Calculated properties

methylated amorphous SiO2 (a model of SiOCH), with 2.8 Si-CH3 and 1.4 OH per nm², reaction Ru(PhEt)(Et-chd) → Ru(PhEt)* + Et-chd (Ru(PhEt)(Et-chd) = (1-ethyl-1,4-cyclohexadiene)(ethylbenzene)ruthenium), 1.45 nm² cell | optB88-vdW//r2SCAN+rVV10 (remark: r2SCAN+rVV10 missed its lab check on barriers; a lower path may exist; from a constrained structure, not a true saddle; one patch of a glass that a learned potential made; the slab may have a lower form) | activation barrier from the adsorbed state 1.81 eV | transition-state energy relative to the separated reactants 0.67 eV
Si(100)-(2×1) surface with every surface dimer terminated by one H per atom, etch step (*Ge)2(*SiH)SiF + HF(g) + H2O(g) → (*Ge)(*SiH)SiF2 + *GeH + H2O(g) (HF breaking the Si-Ge back bond, with H2O as the proton's relay; Ge in place of two of the site's Si neighbours), in-plane supercell area: 1.18 nm2 | RPBE//r2SCAN+rVV10 (remark: r2SCAN+rVV10 missed its lab check on barriers; a higher saddle may lie on the way; the saddle covers only a later part of the step) | activation energy from the adsorbed state 1.13 eV | transition-state energy relative to the separated reactants 1.09 eV